{"compound": "O at the Σ11 (113)[1-10] symmetric tilt grain boundary in bcc Mo", "system": "one solute atom per 0.99 nm²", "method": "DFT-PBEsol", "remark": "only its sign in r2SCAN was checked against measurements", "Rice-Wang change in work of separation per solute atom, solute left in its as-cleaved position (negative if embrittling) [eV]": -1.46}
{"compound": "Cu (fcc) sigma-3 (112)[1-10] symmetric tilt grain boundary containing B", "system": "0.63 nm² per solute atom", "method": "RPBE", "remark": "only its sign in r2SCAN was checked against measurements", "Rice-Wang change in work of separation per solute atom, solute at its most stable site on either fracture surface (negative if embrittling) [eV]": 0.38}